* Si6GeC2Sn3 [Cm]: SevenNet-0 (machine-learned potential) (remark: doubtful: it relaxed to a cell whose proportions differ from the given one's by over 8%) elastic Debye temperature 292.9 K
* Ti5Sn3 [P63/mcm], neutral Ti vacancy (15-fold site), 32-atom cell, Sn-rich: GGA-PBEsol defect formation energy 1.29 eV
* CuCsCl2Br [Cmcm], (100) facet, film thickness 7.2 Å: PET-OMat-S (machine-learned potential) surface energy 0.11 J/m2
* scandium orthotantalate [C2/c], (010) facet, film thickness 5.4 Å: GGA-PBE surface energy 0.96 J/m2